Simulation summary

Crystal; Symmetry; Functional; Remark; ΔEf [eV/atom]
W2Mo2GeSi7; P4mm; PET-OMat-S (machine-learned potential); -; -0.3
barium sodium sulfide BaNa₂S₂; #164; PBEsol; -; -1.5
ordered ZrGe₀.₅Si₀.₅O₄; #119; PBE; -; -2.8
gold thallium telluride AuTlTe₂; #119; PBE+SOC; doubtful: it includes the strain energy of another functional's geometry; 0.0
intermetallic RuCuCo; #156; MACE-MPA-0 (machine-learned potential); -; 0.2
ordered MnSe₀.₂₅Te₀.₇₅; #99; optB88-vdW; "not the ground state; doubtful: it includes the strain energy of another functional's geometry"; 0.0
intermetallic TiNbCo₄Al₂; #25; LDA; doubtful: it includes the strain energy of another functional's geometry; -0.3
ordered WSe₁.₅Te₀.₅; #156; MACE-MPA-0 (machine-learned potential); doubtful: it includes the strain energy of another functional's geometry; -0.4
magnesium hafnium osmium carbide MgHfOs₂C₄; #99; rSCAN; doubtful: it includes the strain energy of another functional's geometry; 0.3
calcium bismuth niobium oxide Ca₂BiNbO₆; #38; PBE; -; -2.4
intermetallic AuAg₃; #194; PET-OMat-S (machine-learned potential); -; -0.1
Hf₂CN; #12; PET-OMAD-S (machine-learned potential); -; -1.6
intermetallic Ga₂Pb; #164; PBEsol+D3(BJ); -; 0.1
Mn3InO6; R3; PBEsol; not the ground state; -1.6
lithium molybdenum ruthenium phosphide Li₄MoRu₃P₄; #38; PBEsol; doubtful: it includes the strain energy of another functional's geometry; -0.6
SrNi2As2; P4/nmm; SevenNet-l3i5 (machine-learned potential); -; -0.7